Simulation summary

With DFT (PBE), we obtain for KNiI₄ in P-1, triclinic a ΔEf of -0.49 eV atom⁻¹.

With DFT (r2SCAN), we obtain for Hf₂NiSiP in P6₃/mmc, hexagonal a ΔEf of -1.07 eV atom⁻¹.

With DFT (r2SCAN), we obtain for UTaB₄ in P6/mmm, hexagonal a ΔEf of -0.78 eV atom⁻¹.

With DFT (r2SCAN), we obtain for La₃ZnBr₃ in Pm-3m, cubic a ΔEf of -1.49 eV atom⁻¹.

Calculations on Zn₂Pt₃O₈ in R-3m, rhombohedral with DFT (PBE) yield a ΔEf of -0.70 eV atom⁻¹.

With r2SCAN+rVV10, we obtain for Sn₂P₂S₆ in Pc, monoclinic a ΔEf of -0.43 eV atom⁻¹.

With DFT (r2SCAN), we obtain for Mg2SiO4 in I-42d a ΔEf of -3.02 eV atom⁻¹. In experiments on Mg2SiO4 (Pnma), the formation enthalpy is -2174 kJ/mol (298 K).

With r2SCAN+D3, we obtain for Mg(H₅O₂)F₃·4H₂O in P-1, triclinic a ΔEf of -1.45 eV atom⁻¹.